a free-standing (011) film of 16 cation layers cut from monoclinic (P21/c) HfO2, bare; r2SCAN+rVV10 (remark: not checked against measurements; the k-mesh can miss a band edge); ionisation energy (mean of both faces): 6.34 eV; electron affinity (mean of both faces): 1.85 eV; computed band gap (counting any surface states): 4.49 eV